Calculated properties

Calculations on Mo(NH)(PF3)4 on Mo/N-terminated β-Mo2N(001) with rev-vdW-DF2 (remark: a bond is so stretched that an adsorbate may be little more than its pieces; some starts fell apart, so it may be short-lived) yield a shortest bond from adsorbate Mo to surface N of 2.16 Å and a shortest bond from adsorbate P to surface Mo of 2.29 Å.